With r2SCAN, we obtain for orthorhombic intermetallic CaCu2In (Pnma) a Cu 3d PDOS per atom integrated over occupied states of 9.8, a centroid of the occupied Cu 3d PDOS (EF = 0) of -3.12 eV, an In 5s PDOS per atom integrated over occupied states of 1.4, a centroid of the occupied In 5s PDOS (EF = 0) of -5.94 eV, an In 5p PDOS per atom integrated over occupied states of 3.1 and a centroid of the occupied In 5p PDOS (EF = 0) of -2.43 eV. Calculations on monoclinic sodium chromium bromide (NaCrBr4) (C2/m) with r2SCAN+U+rVV10 yield an in-plane mh* of 1.3 m0, a hole DOS effective mass of 2.8 m0, an effective density of states in the valence band at room temperature of 1.2e+20 per cm³, an energy separation to the next valence band of the same spin of 0.13 eV and an energy offset to the valence-band maximum of the other spin channel of 0.18 eV. With r2SCAN, we obtain for orthorhombic intermetallic Mg3Ag5 (Cmmm) a density of states at the Fermi energy of 0.29 per eV per atom. Calculations on monoclinic Ca2RhSbO6 (P21/c) with r2SCAN yield an energy above the convex hull of 26 meV/atom, a cohesive energy of the solid of 5.10 eV atom⁻¹, a ρ of 5.67 g/cm3 and a formation energy per atom including spin-orbit coupling of -2.174 eV atom⁻¹.